With HSE06, we obtain for the neutral V_Cu defect (site 2 of 3) in copper germanium telluride in Fdd2 (24-atom cell, chemical potentials of the pure elements) (remark: doubtful: it includes the strain energy of another functional's geometry) a formation energy E_f of 0.90 eV. Calculations on the neutral Rh_Ge defect (9-fold site) in ZrRh₆Ge₄ in P6̄m2 (periodic cell with 33 atoms) with HSE12s yield a near-Fermi-level density of states (DOS, window half-width ≈ 0.4 eV) of 0.419 states/eV per atom. With LDA+U, we obtain for ordered K₁.₅Na₀.₅FeO₄ in P3̄m1 a maximum local spin moment of 1.512 Bohr magnetons. With LDA, we obtain for the (1 0 0) face of Mg₂MnSe₃ in Imm2 (thickness t = 4.2 Å) (remark: not the ground state) an electron affinity of 4.37 eV. With HSE06, we obtain for the (11-20) surface of CsScCdCl6 in P312 (10.0 Å film) a calculated E_g of 4.81 eV. With GGA-PBEsol, we obtain for Nb6Ag3Hg in Amm2 a K_0 of 160 GPa. With HSE06, we obtain for RbBS3 in P21/c a calculated largest eigenvalue gap in the neighborhood of the Fermi level of 3.488 eV and a calculated E_LUMO − E_HOMO of 3.488 eV. With r²SCAN, we obtain for the (112̄0) face of lead(II) sulfide in P6₃/mmc (thickness t = 4.1 Å) an E_vac − E_VBM of 5.02 eV. Experimentally, PbS (Fm-3m) has an ionisation energy of 5 eV (photoemission threshold). Calculations on the Zn_Ga defect in D03 Fe₃Ga in Fm3̄m (1 of 8 replaced) with PET-OMat-S (machine-learned potential) yield an energy of substitution of 0.60 eV. With r²SCAN, we obtain for CdZn₂STe₂ in P3m1 an a-axis length of 4.275 angstrom and a unit cell dimension c of 10.41 angstrom. Calculations on TlCu₂InCl₆ in R3̄ with r²SCAN yield an a-axis length of 6.670 angstrom and a unit cell dimension c of 21.58 angstrom. Calculations on Sc₈FeCu₂ in C2/m with MACE-MPA-0 (machine-learned potential) yield a minimum optical phonon frequency ω_min at the Γ point (imaginary modes negative) of 58.64 cm^-1. Calculations on the (0 0 1) face of PtSbSe in P2₁3 (thickness t = 12.7 Å) with GGA-PBEsol yield a ⟨d_NN⟩ of 2.580 angstrom, an extent of the slab's atomic coordinates along the surface normal of 11.18 angstrom and a minimum atomic pair distance r_min of 2.520 angstrom. With mBEEF, we obtain for a neutral Ir vacancy in VIrCoGa in F-43m (32-atom cell, from the pure elements) (remark: doubtful: it includes the strain energy of another functional's geometry) a formation energy E_f of 3.53 eV. Calculations on the Au_Sb defect (5-fold site) in orthorhombic antimony sulfide (1 of 16 replaced) with r2SCAN+rVV10 yield an energy of substitution of 1.87 eV. Calculations on the (110) surface of TiMoGe4 in F222 (8.5 Å film) with HSEsol yield an electron affinity of 4.17 eV. Calculations on a neutral P-on-As antisite (site 2 of 3) in Nb3As2P in Imm2 (36-atom cell) with BEEF-vdW yield a near-Fermi-level density of states (DOS, window half-width ≈ 0.4 eV) of 0.289 states/eV per atom. Calculations on the neutral Se_Cu defect in a sheet of CuBiSeTe (32-atom cell, chemical potentials of the pure elements) with LDA (remark: doubtful: it includes the strain energy of another functional's geometry) yield a formation energy E_f of 1.02 eV. Calculations on ordered AuInTe₀.₇₅Se₁.₂₅ in P1 with WC (remark: doubtful: it includes the strain energy of another functional's geometry) yield a mixing energy relative to AuInTe₂ and AuInSe₂ in the I4̄2m structure of 2.131 meV atom⁻¹. With r²SCAN, we obtain for ordered Zr₀.₅Ti₀.₅CoNiZn in P4̄m2 a ρ_calc of 8.159 g/cc, a ⟨d_NN⟩ of 2.537 angstrom, an average nearest-neighbor distance around Ti (CN = 12) of 2.614 angstrom and an average nearest-neighbor distance around Zr (CN = 12) of 2.693 angstrom. Calculations on the Lu_Mo defect (site 1 of 2) in beta′-molybdenum(VI) oxide (1 of 8 replaced) with HSE06 (remark: doubtful) yield an energy of substitution of 2.47 eV. With HISS, we obtain for the (1 0 0) face of La₄GaSb in C2/c (thickness t = 8.2 Å) a calculated E_g of 0.00 eV. With r2SCANh, we obtain for the As_S defect in MnHgC₄N₄S₄ in I4̄ (1 of 8 replaced) (remark: doubtful) a calculated largest eigenvalue gap in the neighborhood of the Fermi level of 1.800 eV. Calculations on the W_Sc defect in ScCuGa₂ in P4/mmm (1 of 8 replaced) with r2SCAN+SOC yield a near-Fermi-level density of states (DOS, window half-width ≈ 0.4 eV) of 0.418 states/eV per atom.